Simulation summary

Q: What does a learned potential (on structures that it relaxed and DFT didn't) give for tetragonal N5Ti4 (No. 87) (ion: Ti, by: vacancy, directions: 1)?
A: The Em(V_Ti) along the lowest-barrier path (MLIP) is 2.49 eV.